a single Ru adatom on two layers of pseudomorphic Au on Ru(0001); RPBE (remark: not checked against measurements; the adatom is metastable, as it's lower once it enters or rearranges the surface; the added element's arrangement is assumed); E_a for hopping along the fast-diffusion direction: 0.757 eV
single ruthenium adatom on Cu(111) whose surface layer is a quarter Ge; r²SCAN+rVV10 (remark: not checked against measurements; functionals disagree on its spin; the added element's arrangement is assumed); E_a for hopping along the fast-diffusion direction: 0.294 eV; adatom–substrate atom exchange barrier: 0.369 eV
a single Cu adatom on W(110) with Ru in a quarter of its top layer; RPBE (remark: not checked against measurements; the added element's arrangement is assumed); E_a for hopping along the fast-diffusion direction: 0.261 eV
single copper adatom on Mo(110) whose surface layer is a quarter Cr; DFT-PBEsol (remark: not checked against measurements; the added element's arrangement is assumed); E_a for hopping along the fast-diffusion direction: 0.470 eV